First-principles data

α-cristobalite SiO2(101) with 4.9 single silanols per nm², etch step (*CH2)SiF(CH3)2 + H2O(g) → *CH3 + SiF(CH3)2(OH)(g) (H2O breaking the last Si-C back bond), 1.63 nm² cell by transition-state theory on HSE06-D3(BJ)//r2SCAN+rVV10 (remark: r2SCAN+rVV10 missed its lab check on barriers) → log10 reaction rate (s⁻¹ per free site, from gas, 1 Torr, 25 °C) -25.6, log10 reaction rate (s⁻¹ per free site, from gas, 1 Torr, 250 °C) -13.6, log10 reaction rate (s⁻¹ per free site, from gas, 1 Torr, 600 °C) -7.1, log10 of the forward rate constant (s⁻¹) at 25 °C, starting from the adsorbed reactant -24.3, log10 of the forward rate constant (s⁻¹) at 250 °C, starting from the adsorbed reactant -8.3, log10 of the forward rate constant (s⁻¹) at 600 °C, starting from the adsorbed reactant 0.2
H-terminated Si0.5Ge0.5(100)-(2×1) with one H per dimer atom, etch step Cl2(g) → Cl (on the site's neighbour Ge) + Cl (on the site's own Si), with the surface's Si-Ge parted (the first reaction of Cl2 near the Si-Si back bond of (*Ge)(*GeH)(*Si)SiH), at a site with one Si that starts bonded to H at 1.49, Si at 2.36, Ge at 2.40 and Ge at 2.45 Å, 1.22 nm² cell by transition-state theory on RPBE//r2SCAN+rVV10 (remark: r2SCAN+rVV10 missed its lab check on barriers; another bond may react more easily; one random arrangement of the alloy) → log10 reaction rate (s⁻¹ per free site, from gas, 1 Torr, 25 °C) -5.3, log10 reaction rate (s⁻¹ per free site, from gas, 1 Torr, 250 °C) -1.7, log10 reaction rate (s⁻¹ per free site, from gas, 1 Torr, 600 °C) 0.3
bare zinc-blende ZnS(110), etch step *Zn + *SH + HCl(g) → *Zn-Cl + H2S(g) (HCl turning SH into H2S; once the site has reacted with 1 HCl), 1.22 nm² surface cell by transition-state theory on r2SCAN+rVV10 (remark: not checked against measurements; a barrierless path may exist; the products lie above the transition state) → log10 of the rate per empty site in s⁻¹ for gas-phase reactant at 1 Torr crossing the barrier at 250 °C 0.4, log10 of the rate per empty site in s⁻¹ for gas-phase reactant at 1 Torr crossing the barrier at 600 °C 1.1, base-10 logarithm of the forward rate constant in s⁻¹ at 25 °C, with the adsorbed state as the initial state -1.8, base-10 logarithm of the forward rate constant in s⁻¹ at 250 °C, with the adsorbed state as the initial state 4.1, base-10 logarithm of the forward rate constant in s⁻¹ at 600 °C, with the adsorbed state as the initial state 7.3
silicon (100) surface in the 2×1 reconstruction with one iodine atom at each end of every dimer, etch step (*Si)2(*SiI)SiI + MeOH(g) → (*Si)2(*SiI)Si(OCH3) + HI(g) (MeOH replacing I), 1.18 nm² surface cell by transition-state theory on r2SCAN+rVV10 (remark: this method missed its lab check on barriers; includes the strain of a crowded layer) → log10 reaction rate (s⁻¹ per free site, from gas, 1 Torr, 25 °C) -24.1, log10 reaction rate (s⁻¹ per free site, from gas, 1 Torr, 250 °C) -13.7, log10 reaction rate (s⁻¹ per free site, from gas, 1 Torr, 600 °C) -7.9, log10 of the forward rate constant (s⁻¹) at 25 °C, starting from the adsorbed reactant -18.3, log10 of the forward rate constant (s⁻¹) at 250 °C, starting from the adsorbed reactant -6.4, log10 of the forward rate constant (s⁻¹) at 600 °C, starting from the adsorbed reactant -0.1
amorphous Si2N2O terminated with 1.7 NH2, 3.4 OH and 3.4 NH groups per nm², etch step (*N)(*O)2Si(NH2) + HF(g) → (*N)(*O)2SiF + NH3(g) (HF replacing NH2), at the silicon atom that originally has 1.63 and 1.64 Å Si-O bonds and 1.71 and 1.72 Å Si-N bonds, losing the 1.71 Å bond, 1.18 nm² per cell by transition-state theory on RPBE//r2SCAN+rVV10 (remark: r2SCAN+rVV10 missed its lab check on barriers; its edge-sharing tetrahedra may be unusually reactive; one patch of a glass that a learned potential made; one site of one small amorphous model; the surface is metastable, as it has a lower form) → log10 reaction rate (s⁻¹ per free site, from gas, 1 Torr, 250 °C) 0.0, log10 reaction rate (s⁻¹ per free site, from gas, 1 Torr, 600 °C) 0.9, log10 of the forward rate constant (s⁻¹) at 25 °C, starting from the adsorbed reactant -0.6, log10 of the forward rate constant (s⁻¹) at 250 °C, starting from the adsorbed reactant 5.3, log10 of the forward rate constant (s⁻¹) at 600 °C, starting from the adsorbed reactant 8.4
hydrogen-terminated Ge(110) surface, reaction Ga(CH3)3(g) + H* → Ga(CH3)2* + CH4(g) (exchange with a surface group; the two bonds swap partners) at a surface Ge atom, 1.36 nm² surface cell by transition-state theory on rev-vdW-DF2//r2SCAN+rVV10 (remark: not checked against measurements) → base-10 logarithm of the per-site rate (s⁻¹, per free site) of barrier crossing from the gas at 1 Torr and 300 °C -6.1, base-10 logarithm of the per-site rate (s⁻¹, per free site) of barrier crossing from the gas at 1 Torr and 400 °C -5.2, base-10 logarithm of the per-site rate (s⁻¹, per free site) of barrier crossing from the gas at 1 Torr and 500 °C -4.5, base-10 logarithm of the rate constant (s⁻¹) at 300 °C, with the adsorbed state as the initial state 3.2, base-10 logarithm of the rate constant (s⁻¹) at 400 °C, with the adsorbed state as the initial state 4.5, base-10 logarithm of the rate constant (s⁻¹) at 500 °C, with the adsorbed state as the initial state 5.4
β-Si3N4(0001) with 6.0 Cl and 6.0 NH per nm², etch step (*N)2(*NH)SiCl + HF(g) → (*N)(*NH)SiClF + *NH (HF breaking the Si-N back bond (to *N)), 1.50 nm² cell by transition-state theory on rev-vdW-DF2//r2SCAN+rVV10 (remark: r2SCAN+rVV10 missed its lab check on barriers; a higher saddle may lie on the way) → log10 reaction rate (s⁻¹ per free site, from gas, 1 Torr, 25 °C) -21.5, log10 reaction rate (s⁻¹ per free site, from gas, 1 Torr, 250 °C) -11.3, log10 reaction rate (s⁻¹ per free site, from gas, 1 Torr, 600 °C) -5.8, log10 of the forward rate constant (s⁻¹) at 25 °C, starting from the adsorbed reactant -15.1
bare (110) surface of InAs, etch step CH3F(g) → CH3 (on 1 As) + F (on 1 In) (CH3F breaking its C-F bond), 1.57 nm² surface cell by transition-state theory on r2SCAN+rVV10 (remark: not checked against measurements) → log10 reaction rate (s⁻¹ per free site, from gas, 1 Torr, 25 °C) -2.2, log10 reaction rate (s⁻¹ per free site, from gas, 1 Torr, 250 °C) -0.5, log10 reaction rate (s⁻¹ per free site, from gas, 1 Torr, 600 °C) 0.7, log10 of the forward rate constant (s⁻¹) at 25 °C, starting from the adsorbed reactant 0.2, log10 of the forward rate constant (s⁻¹) at 250 °C, starting from the adsorbed reactant 4.8, log10 of the forward rate constant (s⁻¹) at 600 °C, starting from the adsorbed reactant 7.3
bare InP(110) surface, reaction WF6 → WF5* + F* (dissociative adsorption), 1.47 nm² surface cell by transition-state theory on RPBE//r2SCAN+rVV10 (remark: r2SCAN+rVV10 missed its lab check on barriers) → base-10 logarithm of the per-site rate (s⁻¹, per free site) of barrier crossing from the gas at 1 Torr and 100 °C -14.2, base-10 logarithm of the per-site rate (s⁻¹, per free site) of barrier crossing from the gas at 1 Torr and 200 °C -10.9, base-10 logarithm of the per-site rate (s⁻¹, per free site) of barrier crossing from the gas at 1 Torr and 300 °C -8.8, base-10 logarithm of the per-site rate (s⁻¹, per free site) of barrier crossing from the gas at 1 Torr and 400 °C -7.2
bare monoclinic HfO2(001), etch step CF3I(g) → CF3 (on 1 O) + I (on 2 Hf), with the surface's O-Hf and Hf-O formed, and O-Hf and Hf-O parted (CF3I breaking its C-I bond), 1.06 nm² cell by transition-state theory on ωB97M-V//r2SCAN+rVV10 (remark: not checked against measurements; the surface is metastable, as it has a lower form) → log10 of the rate per empty site in s⁻¹ for gas-phase reactant at 1 Torr crossing the barrier at 250 °C -11.8, log10 of the rate per empty site in s⁻¹ for gas-phase reactant at 1 Torr crossing the barrier at 600 °C -6.5, base-10 logarithm of the forward rate constant in s⁻¹ at 25 °C, with the adsorbed state as the initial state -21.4, base-10 logarithm of the forward rate constant in s⁻¹ at 250 °C, with the adsorbed state as the initial state -6.9, base-10 logarithm of the forward rate constant in s⁻¹ at 600 °C, with the adsorbed state as the initial state 0.8
β-ZrF4(-111) surface, ligand transfer F* + BBr3 → Br* + BFBr2, which hands Br to a top Zr atom (originally bonded to 6 F), 1.80 nm² surface cell by transition-state theory on HSE06-D3(BJ)//r2SCAN+rVV10 (remark: r2SCAN+rVV10 missed its lab check on barriers) → log10 of the rate per empty site in s⁻¹ for gas-phase reactant at 1 Torr crossing the barrier at 150 °C 0.9, log10 of the rate per empty site in s⁻¹ for gas-phase reactant at 1 Torr crossing the barrier at 250 °C 0.8, log10 of the rate per empty site in s⁻¹ for gas-phase reactant at 1 Torr crossing the barrier at 350 °C 0.8, base-10 logarithm of the forward rate constant in s⁻¹ at 150 °C, with the adsorbed state as the initial state 5.7, base-10 logarithm of the forward rate constant in s⁻¹ at 250 °C, with the adsorbed state as the initial state 6.9, base-10 logarithm of the forward rate constant in s⁻¹ at 350 °C, with the adsorbed state as the initial state 7.7
bare (10-10) surface of GaN, etch step CCl4(g) → CCl3 (on 2 Ga) + Cl (on 1 Ga), where the CCl3 is held only through its Cl, with no bond from its C to the surface (CCl4 breaking its C-Cl bond), 0.99 nm² surface cell by transition-state theory on rev-vdW-DF2//r2SCAN+rVV10 (remark: not checked against measurements; a structure isn't fully relaxed; the path was followed in a higher electronic state) → log10 reaction rate (s⁻¹ per free site, from gas, 1 Torr, 250 °C) 4.4, log10 reaction rate (s⁻¹ per free site, from gas, 1 Torr, 600 °C) 3.5, log10 of the forward rate constant (s⁻¹) at 25 °C, starting from the adsorbed reactant 6.2, log10 of the forward rate constant (s⁻¹) at 250 °C, starting from the adsorbed reactant 9.0, log10 of the forward rate constant (s⁻¹) at 600 °C, starting from the adsorbed reactant 10.5
GaAs(110) clean surface, reaction AsH3(g) → AsH2* + H* (dissociative adsorption; AsH2 goes to the Ga atom and H to the As atom) at two top atoms that face each other across a trough (bare Ga and bare As), 1.35 nm² surface cell by transition-state theory on RPBE//r2SCAN+rVV10 (remark: r2SCAN+rVV10 missed its lab check on barriers) → base-10 logarithm of the per-site rate (s⁻¹, per free site) of barrier crossing from the gas at 1 Torr and 400 °C -1.1, base-10 logarithm of the per-site rate (s⁻¹, per free site) of barrier crossing from the gas at 1 Torr and 550 °C -0.4, base-10 logarithm of the per-site rate (s⁻¹, per free site) of barrier crossing from the gas at 1 Torr and 700 °C 0.1
uncovered 4H-SiC(11-20), etch step SF6(g) → 4 F (each on 1 Si) + SF2 (on 1 C) (SF6 breaking its S-F bond), 1.07 nm² surface cell by transition-state theory on r2SCAN+rVV10 (remark: not checked against measurements; a spin crossing wasn't calculated) → log10 of the rate per empty site in s⁻¹ for gas-phase reactant at 1 Torr crossing the barrier at 25 °C 4.2, log10 of the rate per empty site in s⁻¹ for gas-phase reactant at 1 Torr crossing the barrier at 250 °C 3.7, log10 of the rate per empty site in s⁻¹ for gas-phase reactant at 1 Torr crossing the barrier at 600 °C 3.6, base-10 logarithm of the forward rate constant in s⁻¹ at 25 °C, with the adsorbed state as the initial state 10.0, base-10 logarithm of the forward rate constant in s⁻¹ at 250 °C, with the adsorbed state as the initial state 11.2, base-10 logarithm of the forward rate constant in s⁻¹ at 600 °C, with the adsorbed state as the initial state 11.9
amorphous InGaZnO4 with 6.9 OH per nm², reaction O-HfCl3* + H2O → O-HfCl2(OH)* + HCl (co-reactant's ligand exchange; following O-H* + HfCl4 → O-HfCl3* + HCl; the grafted Hf is bonded to one O and one OH of the surface), 1.16 nm² cell by transition-state theory on rev-vdW-DF2//r2SCAN+rVV10 (remark: r2SCAN+rVV10 missed its lab check on barriers; a higher saddle may lie on the way; one patch of a glass that a learned potential made; other bonds change too; the products lie above the transition state; the reference surface relaxed to a lower form; the saddle may be that of another motion) → base-10 logarithm of the per-site rate (s⁻¹, per free site) of barrier crossing from the gas at 1 Torr and 300 °C 2.4, base-10 logarithm of the per-site rate (s⁻¹, per free site) of barrier crossing from the gas at 1 Torr and 400 °C 2.6, base-10 logarithm of the rate constant (s⁻¹) at 100 °C, with the adsorbed state as the initial state -1.1, base-10 logarithm of the rate constant (s⁻¹) at 200 °C, with the adsorbed state as the initial state 2.1, base-10 logarithm of the rate constant (s⁻¹) at 300 °C, with the adsorbed state as the initial state 4.2, base-10 logarithm of the rate constant (s⁻¹) at 400 °C, with the adsorbed state as the initial state 5.7
hydroxylated α-phase Al2O3(0001) at 15.3 bridging OH per nm², reaction O-Ti(OiPr)3* + H2O → O-Ti(OH)(OiPr)2* + iPrOH (co-reactant's ligand exchange; following O-H* + Ti(OiPr)4 → O-Ti(OiPr)3* + iPrOH; the grafted Ti is bonded to one O and two OH of the surface), 1.37 nm² supercell by transition-state theory on rev-vdW-DF2//r2SCAN+rVV10 (remark: r2SCAN+rVV10 missed its lab check on barriers) → log10 reaction rate (s⁻¹ per free site, from the gas, 1 Torr, 100 °C) -3.0, log10 reaction rate (s⁻¹ per free site, from the gas, 1 Torr, 200 °C) -2.1, log10 reaction rate (s⁻¹ per free site, from the gas, 1 Torr, 300 °C) -1.4, log10 reaction rate (s⁻¹ per free site, from the gas, 1 Torr, 400 °C) -1.0, log_10 k(100 °C) for barrier crossing by the adsorbed reactant (k in s⁻¹) -1.4, log_10 k(200 °C) for barrier crossing by the adsorbed reactant (k in s⁻¹) 1.5
bare Ni(111), reaction H2O → OH* + H* (dissociative adsorption), 0.83 nm² cell by transition-state theory on r2SCAN+rVV10 (remark: this method missed its lab check on barriers) → base-10 logarithm of the per-site rate (s⁻¹, per free site) of barrier crossing from the gas at 1 Torr and 100 °C -0.9, base-10 logarithm of the per-site rate (s⁻¹, per free site) of barrier crossing from the gas at 1 Torr and 200 °C -0.1, base-10 logarithm of the per-site rate (s⁻¹, per free site) of barrier crossing from the gas at 1 Torr and 300 °C 0.4, base-10 logarithm of the per-site rate (s⁻¹, per free site) of barrier crossing from the gas at 1 Torr and 400 °C 0.8, base-10 logarithm of the rate constant (s⁻¹) at 100 °C, with the adsorbed state as the initial state 1.7, base-10 logarithm of the rate constant (s⁻¹) at 200 °C, with the adsorbed state as the initial state 4.0